Simulation summary

## ZrO<sub>2</sub>(-111) (monoclinic), fluorinated, 18.0 F per nm², etch step *ZrF4 + HCl(g) → *ZrF4-Cl + H (on 1 O), where Cl is shared with Zr (HCl splitting its H-Cl bond), at a site with one Zr that starts bonded to O at 1.97, O at 1.99, O at 2.24, F at 2.02, F at 2.07, F at 2.16 and F at 2.36 Å, 1.33 nm² cell
r2SCAN+rVV10 results
remark: the saddle may be that of another motion; the surface is metastable, as it has a lower form; charges from the smooth valence density
net Bader charge on the Zr atom involved in the reaction at the transition state: 2.71 e
net Bader charge on the O atom involved in the reaction at the transition state: -1.38 e
net Bader charge on the Cl atom involved in the reaction at the transition state: -0.58 e
net Bader charge on the H atom involved in the reaction at the transition state: 0.72 e